First-principles data

Calculations on a Ta-on-Hf substitution paired with an O vacancy in ordered Hf$_{0.5}$Zr$_{0.5}$O$_{2}$ (space group Pc, #7) (polar orthorhombic phase, Hf and Zr in alternate (001) planes, charge -3, on the O site with 2 Zr at 2.04 to 2.16 Å and 1 Hf at 2.13 Å, atom: Zr with 6 O at 2.20 to 2.48 Å and 1 Ta at 2.79 Å, 1.8 Å from the defect) with r2SCAN ΔSCF (remark: such values missed their lab check, which had only other elements) yield an initial-state Zr 3d binding-energy shift with respect to the pristine crystal of -1.65 eV. Calculations on a Zr atom (bonded to 6 O at 2.07 to 2.61 Å; 2.2 Å from the defect's centre; 1.6 Å into the amorphous ZrO2 from the interface) at an O vacancy (charge +1; spin moment 1 μB; 1.8 Å into the amorphous ZrO2 from the interface) in a stack of a-ZrO$_{2}$ on a-Al$_{2}$O$_{3}$ with PBEsol ΔSCF on HSE06 geometries (remark: atoms' shifts narrowly missed their lab check; one small model of the interface) yield a Zr 3d initial-state shift referenced to the same atom without the defect of -0.09 eV and a Zr 3d ΔBE, final-state part (with defect minus without, same atom) of -0.61 eV.